Computed values

compound	space group	system	method	remark	result
ZrCa6O8	Fm-3m, cubic	holes	HSE06+SOC	-	peak τ-scaled power factor σS²/τ at room temperature 21 ×10¹⁰ W/(m K² s); peak τ-scaled power factor σS²/τ at 600 K 31 ×10¹⁰ W/(m K² s); peak τ-scaled power factor σS²/τ at 900 K 35 ×10¹⁰ W/(m K² s)
Ca4SbAsO	I4mm, tetragonal	holes	HSE06+SOC	-	max. power factor/τ (Seebeck magnitude ≥ 100 μV/K, T = 300 K) 4.2 ×10¹⁰ W/(m K² s)
CdRb2O2	Pbcn, orthorhombic	holes	r²SCAN+SOC	The holes are so heavy that they may hop rather than move in bands, which the calculation assumes	peak τ-scaled power factor σS²/τ at room temperature 10 ×10¹⁰ W/(m K² s); peak τ-scaled power factor σS²/τ at 600 K 14 ×10¹⁰ W/(m K² s); peak τ-scaled power factor σS²/τ at 900 K 16 ×10¹⁰ W/(m K² s)
PdSe	P42/m, tetragonal	electrons	r²SCAN+SOC	The undoped crystal's own electrons and holes change the coefficient by 10 μV/K or more up to 10²⁰ per cm³ at 300 K, up to 10²⁰ at 600 K and up to 10²⁰ at 900 K, and the second set's often at heavier doping and lower temperature too. Those values, of which some even have their sign reversed, hang on the overlap, and on giving electrons and holes the same relaxation time. r2SCAN can close a real gap. HSE06 gives these bands a gap of 0.29 eV	peak τ-scaled power factor σS²/τ at room temperature 4.9 ×10¹⁰ W/(m K² s); peak τ-scaled power factor σS²/τ at 600 K 17 ×10¹⁰ W/(m K² s); peak τ-scaled power factor σS²/τ at 900 K 29 ×10¹⁰ W/(m K² s)